Task: estimate the r2SCAN+rVV10 result for the 121Sb Mössbauer spectrum of Ba₈SbP₄ (space group F4̄3m).
Answer: antimony isomer shift referenced to InSb 0.30 mm/s and nuclear quadrupole coupling constant of antimony 0.00 mm/s

Task: estimate the r2SCAN+rVV10 result for the 121Sb Mössbauer spectrum of Ag4SbSe4 (space group C2/m).
Answer: antimony isomer shift referenced to InSb -5.51 mm/s, nuclear quadrupole coupling constant of antimony -1.61 mm/s, electric field gradient (EFG) Vzz at antimony nuclei 3.67 ×10²¹ V/m² and quadrupole asymmetry parameter for antimony 0.89

Q: What does r2SCAN+rVV10 give for the 121Sb Mössbauer spectrum of Ba₄SiSb₄ (space group P4₂/nmc)?
A: The antimony isomer shift referenced to InSb is 0.73 mm/s, the nuclear quadrupole coupling constant of antimony is -15.53 mm/s, the electric field gradient (EFG) Vzz at antimony nuclei is 35.4 ×10²¹ V/m² and the quadrupole asymmetry parameter for antimony is 0.27.

Task: estimate the r2SCAN+rVV10 result for the 121Sb Mössbauer spectrum of NaBaSbS3 (space group P21/c).
Answer: antimony isomer shift referenced to InSb -2.75 mm/s, nuclear quadrupole coupling constant of antimony 11.28 mm/s, electric field gradient (EFG) Vzz at antimony nuclei -25.7 ×10²¹ V/m² and quadrupole asymmetry parameter for antimony 0.17

Task: estimate the r2SCAN meta-GGA result for the 121Sb Mössbauer spectrum of Ag₇Au₃Sb (space group P3m1).
Answer: antimony isomer shift referenced to InSb -1.14 mm/s, nuclear quadrupole coupling constant of antimony -2.19 mm/s, electric field gradient (EFG) Vzz at antimony nuclei 4.99 ×10²¹ V/m² and quadrupole asymmetry parameter for antimony 0.00

Task: estimate the r2SCAN+rVV10 result for the 121Sb Mössbauer spectrum of Y₃SbSe (space group Pnma).
Answer: antimony isomer shift referenced to InSb 1.69 mm/s, nuclear quadrupole coupling constant of antimony 4.87 mm/s, electric field gradient (EFG) Vzz at antimony nuclei -11.1 ×10²¹ V/m² and quadrupole asymmetry parameter for antimony 0.72

Q: What does r2SCAN meta-GGA give for the 121Sb Mössbauer spectrum of Pt₃BiSbSe₂ (space group C2/m)?
A: The antimony isomer shift referenced to InSb is -1.70 mm/s, the nuclear quadrupole coupling constant of antimony is 2.67 mm/s, the electric field gradient (EFG) Vzz at antimony nuclei is -6.08 ×10²¹ V/m² and the quadrupole asymmetry parameter for antimony is 0.04.

Q: What does r2SCAN+rVV10 give for the 121Sb Mössbauer spectrum of La2SbSe5 (space group Pbam)?
A: The antimony isomer shift referenced to InSb is -4.79 mm/s, the nuclear quadrupole coupling constant of antimony is 0.97 mm/s, the electric field gradient (EFG) Vzz at antimony nuclei is -2.21 ×10²¹ V/m² and the quadrupole asymmetry parameter for antimony is 0.63.

Q: What does r2SCAN meta-GGA give for the 121Sb Mössbauer spectrum of Li4TlSbO6 (space group C2)?
A: The antimony isomer shift referenced to InSb is 7.61 mm/s, the nuclear quadrupole coupling constant of antimony is 0.30 mm/s, the electric field gradient (EFG) Vzz at antimony nuclei is -0.70 ×10²¹ V/m² and the quadrupole asymmetry parameter for antimony is 0.41.

Q: What does r2SCAN meta-GGA give for the 121Sb Mössbauer spectrum of AuSbO₄ (space group Cc)?
A: The antimony isomer shift referenced to InSb is 7.36 mm/s, the nuclear quadrupole coupling constant of antimony is 7.70 mm/s, the electric field gradient (EFG) Vzz at antimony nuclei is -17.6 ×10²¹ V/m² and the quadrupole asymmetry parameter for antimony is 0.76.

Q: What does r2SCAN meta-GGA give for the 121Sb Mössbauer spectrum of LaMo₂SbO₉ (space group C2/c)?
A: The antimony isomer shift referenced to InSb is -3.78 mm/s, the nuclear quadrupole coupling constant of antimony is 17.63 mm/s, the electric field gradient (EFG) Vzz at antimony nuclei is -40.2 ×10²¹ V/m² and the quadrupole asymmetry parameter for antimony is 0.06.

Q: What does r2SCAN+rVV10 give for the 121Sb Mössbauer spectrum of BaPd₂InSb (space group P4/nmm)?
A: The antimony isomer shift referenced to InSb is -0.47 mm/s, the nuclear quadrupole coupling constant of antimony is 8.77 mm/s, the electric field gradient (EFG) Vzz at antimony nuclei is -20.0 ×10²¹ V/m² and the quadrupole asymmetry parameter for antimony is 0.00.

Task: estimate the r2SCAN+rVV10 result for the 121Sb Mössbauer spectrum of CsBeSbTe₃ (space group P2₁/m).
Answer: antimony isomer shift referenced to InSb -6.91 mm/s, nuclear quadrupole coupling constant of antimony -1.35 mm/s, electric field gradient (EFG) Vzz at antimony nuclei 3.07 ×10²¹ V/m² and quadrupole asymmetry parameter for antimony 0.91

Q: What does r2SCAN+rVV10 give for the 121Sb Mössbauer spectrum of Y3Sc2Sb3 (space group P63/mcm)?
A: The antimony isomer shift referenced to InSb is 1.66 mm/s, the nuclear quadrupole coupling constant of antimony is 3.06 mm/s, the electric field gradient (EFG) Vzz at antimony nuclei is -6.97 ×10²¹ V/m² and the quadrupole asymmetry parameter for antimony is 0.93.

Task: estimate the r2SCAN+rVV10 result for the 121Sb Mössbauer spectrum of Na₃Ca₂YbBiSb₂ (space group Amm2).
Answer: antimony isomer shift referenced to InSb 1.51 mm/s, nuclear quadrupole coupling constant of antimony -1.10 mm/s, electric field gradient (EFG) Vzz at antimony nuclei 2.52 ×10²¹ V/m² and quadrupole asymmetry parameter for antimony 0.56

Q: What does r2SCAN+rVV10 give for the 121Sb Mössbauer spectrum of Li2TlSbBr6 (space group R-3)?
A: The antimony isomer shift referenced to InSb is -9.80 mm/s, the nuclear quadrupole coupling constant of antimony is -0.30 mm/s, the electric field gradient (EFG) Vzz at antimony nuclei is 0.69 ×10²¹ V/m² and the quadrupole asymmetry parameter for antimony is 0.00.

Q: What does r2SCAN meta-GGA give for the 121Sb Mössbauer spectrum of RhBiSb (space group P21/c)?
A: The antimony isomer shift referenced to InSb is -0.26 mm/s, the nuclear quadrupole coupling constant of antimony is 5.60 mm/s, the electric field gradient (EFG) Vzz at antimony nuclei is -12.8 ×10²¹ V/m² and the quadrupole asymmetry parameter for antimony is 0.50.

Task: estimate the r2SCAN meta-GGA result for the 121Sb Mössbauer spectrum of Sc4Sb2O (space group I4/mmm).
Answer: antimony isomer shift referenced to InSb 2.13 mm/s, nuclear quadrupole coupling constant of antimony -0.08 mm/s, electric field gradient (EFG) Vzz at antimony nuclei 0.176 ×10²¹ V/m² and quadrupole asymmetry parameter for antimony 0.00

Q: What does r2SCAN+rVV10 give for the 121Sb Mössbauer spectrum of La₄SbNSe₂ (space group Cmcm)?
A: The antimony isomer shift referenced to InSb is 1.13 mm/s, the nuclear quadrupole coupling constant of antimony is -7.88 mm/s, the electric field gradient (EFG) Vzz at antimony nuclei is 18.0 ×10²¹ V/m² and the quadrupole asymmetry parameter for antimony is 0.19.

Task: estimate the r2SCAN+rVV10 result for the 121Sb Mössbauer spectrum of Na₃CdSbSe₄ (space group P2₁/c).
Answer: antimony isomer shift referenced to InSb -3.91 mm/s, nuclear quadrupole coupling constant of antimony 10.52 mm/s, electric field gradient (EFG) Vzz at antimony nuclei -24.0 ×10²¹ V/m² and quadrupole asymmetry parameter for antimony 0.09

Task: estimate the r2SCAN+rVV10 result for the 121Sb Mössbauer spectrum of SbSeI (space group Pnma).
Answer: antimony isomer shift referenced to InSb -6.28 mm/s, nuclear quadrupole coupling constant of antimony 7.92 mm/s, electric field gradient (EFG) Vzz at antimony nuclei -18.1 ×10²¹ V/m² and quadrupole asymmetry parameter for antimony 0.09

Q: What does r2SCAN+rVV10 give for the 121Sb Mössbauer spectrum of Ba₂RhSb (space group Amm2)?
A: The antimony isomer shift referenced to InSb is 1.46 mm/s, the nuclear quadrupole coupling constant of antimony is 2.74 mm/s, the electric field gradient (EFG) Vzz at antimony nuclei is -6.24 ×10²¹ V/m² and the quadrupole asymmetry parameter for antimony is 0.28.

Q: What does r2SCAN meta-GGA give for the 121Sb Mössbauer spectrum of Sr₂CaSbO₆ (space group P2₁/c)?
A: The antimony isomer shift referenced to InSb is 8.43 mm/s, the nuclear quadrupole coupling constant of antimony is 0.84 mm/s, the electric field gradient (EFG) Vzz at antimony nuclei is -1.91 ×10²¹ V/m² and the quadrupole asymmetry parameter for antimony is 0.76.

Q: What does r2SCAN+rVV10 give for the 121Sb Mössbauer spectrum of FrZnSbTe3 (space group Cmcm)?
A: The antimony isomer shift referenced to InSb is -6.55 mm/s, the nuclear quadrupole coupling constant of antimony is -1.09 mm/s, the electric field gradient (EFG) Vzz at antimony nuclei is 2.49 ×10²¹ V/m² and the quadrupole asymmetry parameter for antimony is 0.11.